Compound & System & Functional & Remark & Isotropic HFCC of ⁸⁹Y [MHz] & A$_{dip}$(⁸⁹Y) (A∥ = A$_{iso}$ + 2A_dip) [MHz] \\
\hline
C-type yttrium(III) oxide & N–N defect pair ($\mathrm{N_{O}}$–$\mathrm{N_{O}}$), charge +2, spin 1, about C2 symmetry, nucleus: Y with 4 O at 2.18 to 2.21 Å and 2 N at 2.36 Å, 2.36 Å from the atom with the most spin & r2SCAN on HSE06 geometries & the isotropic part lacks core polarization & 8.12 & -3.32 \\